DFT results

Crystal & Symmetry & Case & Method & Remark & Result \\
\hline
monoclinic In6GaSn2 (100) surface & C2/m & 12.4 Å slab & mBEEF & doubtful: it includes the strain energy of another functional's geometry & γ_surf 0.39 J m-2 \\
cubic TaMnFeSn & F-43m & neutral Fe antisite on the Sn site (Fe_Sn), 32-atom simulation cell, with respect to the elemental phases & MACE-MPA-0+D3(BJ) (machine-learned potential) & doubtful: the cells may differ in a second way, such as a distortion that only some of them made, so their differences needn't come from the stated change & formation enthalpy 0.88 eV \\